formula; symmetry; system; theory; remark; result
gaseous SiI(OMe)2; -; name: iododimethoxosilicon; binary-encounter-Bethe (BEB) theory on Hartree-Fock orbitals with an ωB97M-V threshold; not checked against measurements; "total electron ionization (EI) cross-section maximum 16.0 Å²; incident electron energy at maximum ionization cross section 72 eV"
the reaction MoO2Cl2* + H* → MoO2Cl* + HCl* on Si-terminated tetragonal MoSi2(112) precovered with 7.3 H per nm²; -; 1.24 nm² cell; harmonic transition-state theory on RPBE//rev-vdW-DF2; "the surface itself rearranges; the layer rearranges into a higher form than its reference, and a lower one may exist; an adsorbed state may be short-lived; it may split as it lands; the barrier may be far too high, as the path may not begin at the reactant's lowest pose; may be too fast, as any rise to the separated fragments isn't counted"; "log₁₀(k1/s⁻¹), forward step, per site with θ = 1 for each adsorbed reactant, T = 200 °C -15.1; log₁₀(k1/s⁻¹), forward step, per site with θ = 1 for each adsorbed reactant, T = 300 °C -10.1; log₁₀(k1/s⁻¹), forward step, per site with θ = 1 for each adsorbed reactant, T = 400 °C -6.6"
the aqueous conversion of [Hf(C3H2O4)2(H2O)3] (distorted pentagonal bipyramidal, singlet, ligand bound by 4 carboxyl O) to [Hf(C3H2O4)(C3H3O4)(OH)(H2O)2] (pentagonal bipyramidal, singlet, ligand bound by 4 carboxyl O, protonated at carboxyl O); -; "balanced by liquid water; ligand, in any protonation state: malonate"; LC-ωPBE-D3(BJ)/SMD//B3LYP-D4 with no outer waters; not checked against measurements; standard Gibbs free energy change at 25 °C 6.9 kJ/mol
cubic Ru; Fm-3m; Co on Ru's site at the intrinsic stacking fault on (111); RPBE on r²SCAN geometries; "not checked against measurements; this method finds another magnetic state"; "E_seg at the site nearest the fault plane, negative for binding 0.077 eV; minimum segregation energy among sites near the fault, negative if attractive -0.015 eV"
bare Mo(110); -; band of the scissor of CH2 bonded to C and S (one mode per cell) at the reacting site after the step EtSH → SEt* + H* (EtSH dissociates at a bond to H), 1.1 nm² cell; GGA-PBEsol; "not checked against measurements; the product may have lower forms"; IIR per cell (E ⊥ surface) 0.6 km/mol
SiCl2OC(CH3)(CHC(CH3)(O)) adsorbed on Ni/Si-terminated NiSi(010) (axes b < a < c); -; -; rev-vdW-DF2; this method missed its lab check; formation energy w.r.t. CH4(g), H2O(g), SiH4(g), HCl(g) and H2(g) 0.37 eV
adsorbed CH3C(CH2)C(CH2)CH2 on Al-terminated RuAl(100); -; -; rev-vdW-DF2; -; "Bader charge on the adsorbate (net) -2.22 e; adsorption-induced work function change at a coverage of one adsorbate per 1.07 nm² 0.47 eV; highest harmonic vibrational frequency of the adsorbate 3062 cm^-1"
gas-phase dissociative ionization e⁻ + Ru(dmbd) → Ru⁺ + dmbd + 2 e⁻; -; dmbd: 2,3-dimethylbutadiene; B2GP-PLYP-D3(BJ)//ωB97X-D3(BJ); "not checked against measurements; an atom's spin-orbit lowering may be too small"; thermochemical threshold at 0 K 9.84 eV
gaseous SiHMe2; -; name: hydridodimethylsilicon; ωB97M-V//ωB97X-D3(BJ); -; "Si 3p contribution to the hole orbital after ionisation without geometry relaxation 71 %; Si 3s contribution to the hole orbital after ionisation without geometry relaxation 10 %; H 1s contribution to the hole orbital after ionisation without geometry relaxation 10 %; C 2p contribution to the hole orbital after ionisation without geometry relaxation 6 %; RMS radius of the orbital vacated by vertical ionization 1.7 Å"
amorphous 1:1:2 indium-gallium-zinc oxide; -; "Ga atom (neighbours O at 1.82, 1.82, 1.87 and 1.88 Å; nearest metal Zn at 3.04 Å; 3.81 Å from the defect) at an O vacancy (charge +1; the missing O was bonded to 1 In, 1 Ga and 2 Zn; nearest metals In at 1.6 Å, Zn at 2.3 Å, Zn at 2.5 Å, Ga at 2.7 Å and Zn at 3.5 Å)"; LAK on r²SCAN geometries; "not checked against measurements; a learned potential made the glass; the isotropic part lacks core polarization; this form is never the stable one in HSE06"; "isotropic hyperfine parameter for ⁶⁹Ga -29.0 MHz; principal value of A(⁶⁹Ga) with the smallest magnitude -28.4 MHz; ⁶⁹Ga hyperfine principal value (intermediate in magnitude) -28.9 MHz; ⁶⁹Ga hyperfine tensor eigenvalue of greatest magnitude -29.7 MHz"
gas-phase dissociative ionization e⁻ + GeCl3(OSiMe3) → GeCl3⁺ + OSiMe3 + 2 e⁻; -; -; ωB97M-V//ωB97X-D3(BJ); not checked against measurements; thermochemical threshold at 0 K 12.88 eV
H-transfer step from adsorbed CH4 to the W(110) surface, CH4* → CH3* + H*; -; -; rev-vdW-DF2; -; "dTS(C-H), breaking bond 1.50 Å; imaginary frequency of the transition state (magnitude, rigid slab) 1085 cm^-1; net charge on the adsorbate at the saddle point (Bader partitioning) -0.34 e; ZPVE correction to the forward barrier height -0.13 eV"